First-principles data

Calculations on the reaction [C5H7O2]* + Mo(C6H6)2 → [C5H7O2]Mo(C6H6)* + C6H6 at a full inhibitor layer of acetylacetone (enol) (bound by Hacac → C5H7O2* + ½ H2; 3.3 per nm²), less one molecule per cell, on pristine Mo(110) (in-plane cell area 1.54 nm²) with rev-vdW-DF2//r2SCAN+rVV10 (remark: not checked against measurements; from a constrained structure, not a true saddle; the constraint may raise the top) yield a transition-state energy relative to the adsorbed state of 2.71 eV.
With PBEsol ΔSCF on HSE06 geometries, we obtain for the mean line of the regular O atoms inside the amorphous SiO2 in a stack of SiO2/4H-SiC(11-20) structure after nitridation (remark: one small model of the interface) a binding-energy separation between the O 1s core level and the 4H-SiC VBM (calibrated with one measured line) of 531.76 eV.
With r2SCAN+rVV10, we obtain for polar orthorhombic (Pca21) ZrO2 with Ca on 6.25% of the cation sites and W on 6.25% of the cation sites (stress-free, one quasi-random Zr28Ca2W2O64 cell) (remark: not checked against measurements) a K_VRH of 192 GPa and a G_VRH of 100 GPa.
Calculations on Ca3Ni4Ga4 [I-43m] (r2SCAN lattice parameters and atomic positions) with PBEsol + Boltzmann transport with a constant mean free path (remark: not checked against measurements) yield a transverse orbital magnetoresistance ratio averaged over three axes for field times mean free path of 100 T nm of 2.9 %, a transverse orbital magnetoresistance ratio averaged over three axes for field times mean free path of 1000 T nm of 86 %, a three-axis-averaged longitudinal orbital magnetoresistance at Bλ = 100 T·nm of 1.5 % and a three-axis-averaged longitudinal orbital magnetoresistance at Bλ = 1000 T·nm of 22 %.
With HSE06-D3(BJ)//r2SCAN+rVV10 with a ωB97M-V cluster correction, we obtain for the reaction O-Sn(NMe2)3* + H → O-Sn(NMe2)2* + HNMe2 (ligand's removal by a hydrogen atom; following O-H* + Sn(NMe2)4 → O-Sn(NMe2)3* + HNMe2; the grafted Sn is bonded to one O of the surface) on hydroxylated α-cristobalite SiO2(101) with 4.9 single silanols per nm² (in-plane supercell area 1.63 nm²) (remark: not checked against measurements; the surface has already gained unpaired spins) an E_ads before reaction (negative = bound) of -0.81 eV.
With ωB97M-V//ωB97X-D3(BJ), we obtain for TiCl3I⁻(g) → TiCl3(g) + I⁻(g) (remark: not checked against measurements; unsure, as CCSD(T) disagrees) an E_diss at 0 K of 2.35 eV.
Calculations on the reaction Si-CH3 + HF → Si-F + CH4 of one molecule with one Si-CH3 bond in organosilica glass (SiCOH) with Si:CH3 = 3:1 (model composition Si30C10O55H30) (at a typical Si–C linkage of 1.83 Å, target Si bonded to 3 O and 1 C, leaving C to 3 H and 1 Si, with Si–C–X angles of 110°, 111° and 112°) with r2SCAN+rVV10 (remark: barely checked against measurements; the glass is a bond-switching model; probably about 0.2 eV too low, to judge by coupled cluster on molecules) yield a ΔE‡ (relative to the separated gas molecule and glass) of 1.39 eV and an E_act with respect to the molecule's most favorable state next to the bond of 1.84 eV.
Calculations on Nb-doped polar orthorhombic (Pca2_1) ZrO2 with Nb on 12.5% of the cation sites and compensating vacancies on 3.12% of the cation sites (zero stress, one Zr27Nb4O64 special quasirandom structure (SQS)) with HSE (remark: not checked against measurements) yield an a lattice parameter of 5.275 Å, a b lattice parameter of 5.033 Å and a c-axis lattice parameter of 5.075 Å.
Calculations on B on C's site next to P on Si's site in 4H-SiC [P63mc] (in its lowest form at each charge) with HSE (remark: not checked against measurements) yield an algebraically smallest eigenvalue of Pij, the elastic dipole tensor, in the +1 charge state with EF at the valence-band edge (positive if the crystal expands) of -1.7 eV, an intermediate principal value of the elastic dipole tensor (positive = expansive) for charge state +1, Fermi level at the VBM of 4.0 eV and a largest elastic dipole eigenvalue at charge +1, Fermi energy at the valence-band maximum (positive if the lattice expands) of 7.2 eV.
With r2SCAN+rVV10, we obtain for polar orthorhombic (Pca21) ZrO2 with Y on 6.25% of the cation sites, Si on 3.12% of the cation sites and compensating vacancies on 1.56% of the O sites (stress-free, one quasi-random Zr29Y2SiO63 cell, uniform polarization reversal through the tetragonal structure) an average anion displacement relative to the cations of 0.451 Å and an effective charge per anion over the polarisation reversal path of -1.99 e.
With r²SCAN, we obtain for B(Si) in zircon-type HfSiO4 (net charge -1 e) (remark: such values missed their lab check; the frozen core may make Si's shifts 10 to 20% too large) a Si 2p EB(defective) − EB(pristine) in the initial-state picture for an atom 3.6 Å from the defect centre of -0.27 eV.
With PBE0-D3(BJ)//ωB97X-D3(BJ), we obtain for the SnH3 + rearranged NiPr2⁺ + 2e⁻ channel in the electron ionization of gas-phase SnH3(NiPr2) (remark: not checked against measurements) a thermochemical threshold Eth(0 K) of 7.52 eV.
With ωB97M-V//ωB97X-D3(BJ), we obtain for the reaction CHF2CH2(g) → CHF2(g) + CH2(g) (parent molecule: 2,2-difluoroethyl radical) (remark: not checked against measurements) a bond strength (BDE, 0 K) of 4.41 eV.
Calculations on gaseous Rh(Me-amd)(CO)⁻ (doublet, anion of: carbonyl(N,N'-dimethylacetamidinato)rhodium) with ωB97X-D3(BJ) yield a Rh Hirshfeld charge of -0.05 e, a Hirshfeld charge on the N,N'-dimethylacetamidinato ligand of -0.54 e, a Hirshfeld charge of the carbonyl ligand of -0.42 e, a spin population (Hirshfeld) of the rhodium atom of 0.87, a Hirshfeld spin population on the N,N'-dimethylacetamidinato ligand of 0.09 and a Hirshfeld ρs(CO ligand) of 0.04.
With ωB97X-D3(BJ), we obtain for the homogeneous gas-phase protolytic reaction between Zn(CH3)2 and HCOOH producing Zn(HCOO)(CH3) and CH4 a Zn–C bond distance (reacting bond, first reactant) of 1.94 Å, a Mayer bond order of the reacting Zn-C bond in the first reactant of 1.01, a Hirshfeld charge q_Zn in reactant 1 of 0.48 e, a separation between the H and O atoms of the second reactant's reacting bond of 0.97 Å and a H-O Mayer BO (reacting bond, reactant 2) of 0.95.
Calculations on the H-terminated Si(110) surface, one H atop each top Si atom, after F substitution of 9.6 H nm⁻² (1.25 nm² slab cell) with r2SCAN+rVV10 (remark: from a provisional projection) yield an ICOHP_avg,before of retained Si–Si back bonds for surface Si that ends up bonded to 1 added F of -5.56 eV and a mean ICOHP per intact Si–Si back bond in the modified surface, surface Si carrying 1 added F of -5.75 eV.
Calculations on the V(In)–H(i) pair in InGaZnO4 [P2/m] (Ga and Zn ordered in rows, charge -2, Cs symmetry, local vibrational mode: the 3rd highest of 3, a bend or wag of H across its bond to O) with r²SCAN yield a fraction of the mode's kinetic energy localized on the defect's H atom of 0.89 and a fractional contribution to the kinetic energy of the mode from one oxygen atom located 0.98 Å from the defect hydrogen of 0.07.
Calculations on gaseous YBr3 with PBE0-D3(BJ) yield a dipole moment of 0.00 D, an energy of the highest occupied molecular orbital of -8.47 eV, a calculated ε_LUMO − ε_HOMO of 5.58 eV, a zero-point correction of 5.5 kJ mol⁻¹, an absolute entropy at 298 K (standard state) of 369 J/(mol K) and a harmonic IR peak position of the most intense band of 291 cm^-1.
With transition-state theory on ωB97M(2)//PBE0-D3(BJ), we obtain for the gas-phase reaction TaI5 + SiH4 → TaHI4 + SiH3I (remark: not checked against measurements) a log10 of the rate per molecule in s⁻¹ at a co-reactant partial pressure of 100 Pa and 200 °C of -4.9, a log10 of the rate per molecule in s⁻¹ at a co-reactant partial pressure of 100 Pa and 300 °C of -3.6 and a log10 of the rate per molecule in s⁻¹ at a co-reactant partial pressure of 100 Pa and 400 °C of -2.6.
With rev-vdW-DF2, we obtain for SiH2CH3(a) → CH3(a) + SiH2(a) at the Si-terminated NbSi2(10-12) surface (remark: not checked against measurements) a reaction energy at infinite separation of the adsorbed species of -0.10 eV.
With rev-vdW-DF2 with HSE06 band edges, we obtain for Pt on Ge's site in zinc-blende GeSi [F-43m] (with the pure elements as reservoirs) (remark: not checked against measurements) a formation energy ΔEf with the Fermi level at the center of the bandgap of 0.05 eV and an energetically most favorable charge state, Fermi level halfway between VBM and CBM of 0.00 e.
With r2SCAN with semicore states, we obtain for an O atom (bonded to 3 In at 2.04 to 2.09 Å) in amorphous In-Ga-Zn oxide (In:Ga:Zn = 10:1:1) (defect-free, quenched sample 4) (remark: such values missed their lab check; a learned potential made the glass; the sign means little, as η is near 1) a ¹⁷O C_Q of 2.05 MHz.
Calculations on an isolated system of one neutral aluminum atom and one neutral bismuth atom (vs. Ecm, classical scattering on the repulsive part of V(r), lowest state found) with scalar-relativistic MP2 (remark: not checked against measurements) yield a transport cross section at 100 eV of 4.24 Å², a transport cross section at 300 eV of 2.60 Å² and a transport cross section at 1000 eV of 1.37 Å².
With r2SCAN+rVV10, we obtain for Si(i) in cristobalite-like GeSe2 [I-42d] (remark: this charge state isn't settled) a nearest-neighbour Si–Se distance, charge state +4 of 2.36 Å.